## CsC2N2Br [R-3m]
HSE06 hybrid DFT results
calculated energy gap: 6.73 eV